Simulation summary

BeCN₂ [I-42d] was studied in G0W0@r2SCAN, where its computed Eg^G₀W₀ equals 7.26 eV.
AlGa₂Ge₃As₃O₁₈ [P312] was studied in G0W0@r2SCAN, where its computed Eg^G₀W₀ equals 4.89 eV.
double perovskite ZrMgLa₂O₆ (against: GaAs) was studied in G0W0@r2SCAN, where its computed Eg^G₀W₀ equals 7.16 eV.
La₅O₂NS₄ [C2/m] was studied in G0W0@r2SCAN, where its computed Eg^G₀W₀ equals 2.39 eV.